DFT results

Q: What does HSE06 on r2SCAN+rVV10 geometries give for a free-standing (001) film of 6 cation layers cut from monoclinic (P21/c) Hf0.5Zr0.5O2 (Hf and Zr in alternate planes, in-plane lattice relaxed, with areas as cut, bare) (remark: not checked against measurements; the film left that phase as it relaxed, and what it became depends on the search)?
A: The surface excess energy per unit area relative to the parent crystal, averaged over both sides is 1.050 J m⁻², the excess energy over the monoclinic bulk crystal (space group P21/c) is 290.6 meV per cation and the vacuum-level difference ΔE_vac between the two sides (absolute value) is 0.00 eV.

Q: What does ωB97X-D3(BJ) give for gaseous Co(NO) (name: nitrosylcobalt) (remark: a ground state's spin is unsure; lacks the spin-orbit correction)?
A: The d(Co–N) is 1.748 angstrom.